First-principles data

Formula	Symmetry	System	Method	net magnetic moment of the simulation cell (spin only) [Bohr magnetons]	Largest local magnetic moment (spin contribution) [Bohr magnetons]
SrCO3	Imm2	B substituting for C, 1 in 8	LDA	1	0.414
Cr5Te6Se2	C2/m	V substituting for Cr (next to 1 Cr, 1 Se and 5 Te), 1 in 10	HISS	27.82	3.517